Calculated properties

Ni14IrZn in Amm2, No. 38; DFT (r2SCAN); resistivity times mean free path along worst axis: 11.6 ×10⁻¹⁶ Ω m²; spin polarisation of current: 48 %
RbCr3O8 in C2/m, No. 12; r²SCAN+U shifted to the HSE06 gap; refractive index at long wavelengths: 2.07; electronic permittivity: 4.29; refractive index at 589 nm: 2.19; birefringence at long wavelengths: 0.050; birefringence at 589 nm: 0.091; Abbe number: 11
Sn2VCl6 in P2_1/c, No. 14; r²SCAN+U+rVV10; energy above hull: 1 meV/atom; density: 3.54 g/cm³; formation energy with spin-orbit coupling: -1.296 eV/atom
GeO in P2_12_12_1, No. 19; DFT (r2SCAN); electrons per atom (filled shells, Ge 4s): 1.5; band centre from the valence band top (filled shells, Ge 4s): -6.00 eV; electrons per atom (filled shells, Ge 4p): 1.4; band centre from the valence band top (filled shells, Ge 4p): -4.32 eV; electrons per atom (filled shells, O 2p): 4.9; band centre from the valence band top (filled shells, O 2p): -5.20 eV
FeRh2Pt in I-4m2, No. 119; DFT (r2SCAN); mean Bader charge (Fe): 0.84 e; mean Bader charge (Rh): -0.12 e; mean Bader charge (Pt): -0.60 e
C7H4F2O2 in P2_1/c, No. 14; r²SCAN+rVV10; electron mass (along b): 1.5 m_e; electron mass (along a): 4.7 m_e
Ba2ScTaSe6 in R-3m, No. 166; r²SCAN+rVV10; reflectance (450 nm): 24 %; reflectance (550 nm): 32 %; reflectance (633 nm): 33 %; reflectance (650 nm): 33 %
PbAu2S4 in I4_1/a, No. 88; r²SCAN shifted to the HSE06 gap; refractive index at long wavelengths: 3.35; electronic permittivity: 11.2; refractive index at 589 nm: 3.84; birefringence at long wavelengths: 0.544; birefringence at 589 nm: 0.936; onset of direct absorption at 1 per μm: 1.11 eV
Hf4NiGe4 in C2/m; DFT (r2SCAN); unscreened plasma energy of free electrons: 3.12 eV; least unscreened plasma energy over polarisations: 3.01 eV; lowest plasmon: 18.64 eV; sunlight absorbed by an opaque piece: 49 %; daylight through a 10 nm film: 25 %; width of hyperbolic range: 0.00 eV
CaRh2Si2 in I4/mmm, No. 139; DFT (r2SCAN); bulk modulus: 131 GPa
Cu2ScS3 in C2/m, No. 12; DFT (r2SCAN); volume: 18.5 Å³ per atom
Mg4RhBi in C2/c, No. 15; DFT (r2SCAN); mean Bader charge (Mg): 1.44 e; mean Bader charge (Rh): -3.48 e; mean Bader charge (Bi): -2.27 e